Computed values

[DFT (LDA)] Si2CGe (space group P3m1), neutral C-on-Ge antisite defect (site 1 of 2), 32-atom supercell: electronic density of states near the Fermi level (within about 0.4 eV) = 0.196 states/eV per atom
[DFT-PBE] (11-20) NiCoSi4 surface (space group R-3m), 5.7 Å slab: mean nearest-neighbour (NN) spacing = 2.312 Å, film thickness (nucleus to nucleus) = 3.867 Å, minimum interatomic distance = 2.294 Å
[PET-OMAD-S (machine-learned potential)] Be4SeS3 (space group P-43m): enthalpy of formation = -1.0 eV/atom
[DFT-PBEsol] (001) Hf3CN2 surface (space group Immm), 4.8 Å slab: surface formation energy = 3.0 J m⁻²
[r2SCAN+D3(BJ)+SOC] TiNb2TaC4 (space group P2/m): electronic density of states near the Fermi level (within about 0.4 eV) = 0.324 states/eV per atom
[DFT-PBE] BaPtSi3 (space group I4mm), neutral Si self-interstitial, 25-atom supercell: electronic density of states near the Fermi level (within about 0.4 eV) = 0.304 states/eV per atom
[DFT-r2SCAN] Nb2CN (space group P-3m1): electronic density of states near the Fermi level (within about 0.4 eV) = 0.389 states/eV per atom
[DFT-PBEsol] ordered Ga0.75Al0.25As0.75Sb0.25 (space group Pm), neutral Sb-on-Ga antisite defect (next to 4 As), 32-atom supercell: mean radial displacement of the defect's first coordination shell (positive outward) = 0.240 Å, largest host-atom relaxation distance = 0.364 Å
[DFT-r2SCAN] B2 RuAl, vanadium substituting for Al, 1-in-16 replacement: electronic density of states near the Fermi level (within about 0.4 eV) = 0.654 states/eV per atom
[MACE-MPA-0 (machine-learned potential)] HfZr2CN2 (space group P3m1): enthalpy of formation = -1.5 eV/atom
[DFT-PBE] Fe3Co2Pd (space group Cmmm), (100) surface, 8.0 Å film: surface formation energy = 1.9 J m⁻²
[PET-OMat-S (machine-learned potential)] wurtzite AlAs (space group P63mc), neutral As-on-Al antisite, 36-atom cell, Al-rich: E_form = 3.1 eV
[r2SCAN+D3(BJ)] WSSe (space group Cm), freestanding sheet, 3-layer-thick film (remark: doubtful): VBM depth below vacuum = 5.1 eV
[DFT-PBEsol] Cd2SSe (space group P4/mmm), (110) surface, 8.3 Å film: surface formation energy = 0.3 J m⁻²
[DFT-PBE] NbW3S5Se3 (space group Cm), sheet, 1 layer (remark: doubtful): E_vac − E_F = 5.4 eV
[DFT (LDA)] Sn2Si5Ge7 (space group Cm), Al substituting for Si (site 3 of 3), 1-in-10 replacement (remark: doubtful: it includes the strain energy of another functional's geometry): substitution energy = 0.1 eV